crystal; system; theory; remark; result
Si(111) terminated with one H per outermost Si atom; "etch step (*Si)2Si(OH)2 + H2O(g) + NH3(g) → (*Si)Si(OH)3 + *SiH + NH3(g) (H2O breaking the Si-Si back bond, with NH3 as the proton's relay; once the site has reacted with 1 H2O), 1.15 nm² surface cell"; rev-vdW-DF2//r²SCAN+rVV10; "r2SCAN+rVV10 missed its lab check on barriers; a higher saddle may lie on the way"; "E(TS) − E(adsorbed state) 1.13 eV; TS energy relative to separated reactants 0.16 eV; backward barrier from the adsorbed product state 1.41 eV"
amorphous SiO2 with an areal fluorine density of 4.1 atoms/nm²; "etch step (*O)SiF3 + HF(g) → *OH + SiF4(g) (HF breaking the last Si-O back bond; once the site has reacted with 1 HF), initial d(Si-F) = 1.56, 1.57, 1.57 Å and d(Si-O) = 1.61 Å at the reacting Si, 1.61 Å bond broken, cell area 1.45 nm²"; RPBE//r²SCAN+rVV10; "r2SCAN+rVV10 missed its lab check on barriers; one patch of a glass that a learned potential made; one site of one small amorphous model; the surface is metastable, as it has a lower form"; "E_act (adsorbed reactants → TS) 1.17 eV; barrier height relative to the separated reactants 1.14 eV; backward barrier from the surface-bound products 1.36 eV"
hydroxylated hexagonal La2O3(0001), with 10.0 OH per nm²; reaction HfCl4 → HfCl3* + Cl*, 1.20 nm² cell; ωB97M-V//r²SCAN+rVV10; "r2SCAN+rVV10 missed its lab check on barriers; includes a rearrangement of the surface; other bonds change too; the slab has a lower form; the surface has many forms, and lower ones may exist"; surface reaction barrier starting from the adsorbed state 0.75 eV
a-Al2O3 with an OH site density of 7.2 sites/nm²; "reaction C6H13S* + H* → HexSH at a full inhibitor layer of hexanethiol (bound by HexSH + OH* → C6H13S* + H2O; 4.5 per nm²), 1.11 nm² supercell"; optB88-vdW//r²SCAN+rVV10; "r2SCAN+rVV10 missed its lab check on layers' densities and losses; one patch of a glass that a learned potential made; the slab has a lower form"; "ΔE‡ 1.11 eV; reaction energy to the adsorbed products 0.32 eV; energy of reaction to the separated products 2.20 eV; E_des of the gaseous product 1.89 eV"
Si0.5Ge0.5(100) (2×1) reconstruction with one H on each atom of the dimers; etch step (*Ge)2(*SiH)GeH + HF(g) + HF(g) → (*Ge)2(*SiH)GeF + HF(g) + H2(g) (HF replacing H, with a second HF as the proton's relay), 1.22 nm² surface cell; RPBE//r²SCAN+rVV10; "r2SCAN+rVV10 missed its lab check on barriers; one random arrangement of the alloy"; "E(TS) − E(adsorbed state) 1.12 eV; TS energy relative to separated reactants 1.07 eV; E_TS − E_intermediate for the reverse step 1.53 eV"
bare Ru(0001); "reaction C4H7O2* → C4H7O* + O* at a full inhibitor layer of butanoic acid (bound by nPrCOOH → C4H7O2* + ½ H2; 6.3 per nm²), 1.57 nm² cell"; r²SCAN+rVV10; this method missed its lab check on layers' densities and losses; ΔE‡ 1.57 eV
clean Si(001) 2×1; "reaction GeH4(g) → GeH3* + H* (dissociative adsorption; GeH3 goes to the P atom and H to the Si atom) at the two atoms of one dimer (bare Si and bare P), 2.36 nm² surface cell"; rev-vdW-DF2//r²SCAN+rVV10; r2SCAN+rVV10 missed its lab check on barriers; "barrier height referenced to the adsorbed state 0.31 eV; transition state energy with respect to the isolated reactants 0.11 eV; energy barrier of the reverse step 1.64 eV; overall reaction barrier, maximum energy rise from any state to a subsequent state 0.31 eV"
β-Si3N4(0001) with 6.0 OH/nm² and 6.0 NH/nm²; reaction O-H* + RuO4 → O-RuO3(OH)*, 1.50 nm² supercell; rev-vdW-DF2//r²SCAN+rVV10; "r2SCAN+rVV10 missed its lab check on barriers; the slab has a lower form"; "surface reaction barrier starting from the adsorbed state 1.18 eV; TS energy relative to separated reactants 0.85 eV"
β2 phase of the otherwise clean GaAs(001)-(2×4) surface; "reaction PH3(g) + CH3* → PH2* + CH4(g) (exchange with a surface group; the molecule's H atom bonds to the surface group's C atom, and the rest of the molecule stays on the surface) at a surface Ga atom at the trench's edge, H bonded to a neighbouring As, A = 2.55 nm² per cell"; RPBE//r²SCAN+rVV10; not checked against measurements; "barrier height referenced to the adsorbed state 1.52 eV; transition state energy with respect to the isolated reactants 1.38 eV; backward barrier from the adsorbed products 1.31 eV"
otherwise clean Si0.75Ge0.25(001)-2×1; reaction H* + H* → H2(g) (recombinative desorption) at neighbouring atoms of two dimers in one row (Si-H and Si-H), 2.41 nm² surface cell; rev-vdW-DF2//r²SCAN+rVV10; "r2SCAN+rVV10 missed its lab check on barriers; one random arrangement of the alloy"; "E_act 1.79 eV; backward barrier from the adsorbed products 0.31 eV"
clean TiN(100) surface; "reaction Ru(EtCp)(dmpd) → Ru(dmpd)* + EtCp* (Ru(EtCp)(dmpd) = (2,4-dimethylpentadienyl)(ethylcyclopentadienyl)ruthenium) at a full inhibitor layer of butanethiol (bound by BuSH → C4H9S* + ½ H2; 5.6 per nm²), less one molecule per cell,, 1.78 nm² supercell"; r²SCAN+rVV10; "not checked against measurements; from a constrained structure, not a true saddle; its electronic state is in doubt; the reference layer relaxed to a lower form"; surface reaction barrier starting from the adsorbed state 6.61 eV
hydrogen-passivated germanium (110) surface; "reaction Si3H8(g) + H* → SiH3* + Si2H6(g) (exchange with a surface group; the two bonds swap partners) at a surface Ge atom, 1.36 nm² surface cell"; HSE06-D3(BJ)//r²SCAN+rVV10; "not checked against measurements; a lower path may exist"; "barrier height referenced to the adsorbed state 2.16 eV; transition state energy with respect to the isolated reactants 1.64 eV; backward barrier from the adsorbed products 2.40 eV; overall activation energy, largest rise from any state to a later one, with desorption included 2.16 eV"
4H-SiC(0001) slab with one OH adsorbed on each top-layer Si atom; etch step (*C)3Si(OH) + HBr(g) → (*C)2SiBr(OH) + *CH (HBr breaking the Si-C back bond), 0.98 nm² surface cell; rev-vdW-DF2//r²SCAN+rVV10; "r2SCAN+rVV10 missed its lab check on barriers; on the hexagonally stacked one of this polytype's two terraces"; "E_act (adsorbed reactants → TS) 3.63 eV; barrier height relative to the separated reactants 3.35 eV; back-reaction barrier from an intermediate 0.61 eV; effective barrier (largest energy rise from an earlier to a later state along the pathway) 3.63 eV"